At the r2SCAN+U level, LuNiO3 (P21/c) shows an enthalpy of formation of -2.5 eV atom⁻¹.
At the DFT-r2SCAN level, orthorhombic Ca<sub>2</sub>PtN<sub>2</sub> (Immm) shows an enthalpy of formation of -0.7 eV atom⁻¹.